Simulation summary

V4Ni4Si5P2 in I4/mmm; GGA-PBE; net magnetization: 0.0 μB/atom
zinc-blende Si0.5Ge0.5; GW (G₀W₀@PBE); calculated E_g^dir: 2.584 eV
Sr2ZrSnO6 in P4mm; SevenNet-0 (machine-learned potential); Hill shear modulus: 55.66 GPa; E_Hill: 147.3 GPa; elastic modulus C11: 282.5 GPa; elastic modulus C12: 76.07 GPa; elastic modulus C13: 73.80 GPa; elastic modulus C33: 240.3 GPa
ordered In0.6Al0.4As in Imm2; r²SCAN; average volume per atom: 26 Å3/atom
Ge2Sb2Te5 in Cm; r²SCAN; formation enthalpy: 0.0 eV atom⁻¹ [observed: Ge2Sb2Te5 (layered tetradymite-like, P-3m1): formation enthalpy -96.16 kJ/mol, or -0.1107 eV/atom (298 K, silver-saturated, extrapolated from 455-505 K, EMF of galvanic cells)]
TiCoNiAl in P4mm; MACE-MPA-0 (machine-learned potential); average volume per atom: 13 Å3/atom
W3Ta4 in R3m; GGA-PBEsol; calculated density: 17.54 g/cc; mean nearest-neighbour (NN) spacing: 2.750 Å; a-axis lattice constant: 3.023 Å; cell parameter along the c axis: 45.76 Å; average Ta-site bond length (12 nearest neighbors): 2.929 Å
MoSTe in R3m; r2SCAN+rVV10 (remark: without LO-TO splitting); ω_max(Γ): 416 cm-1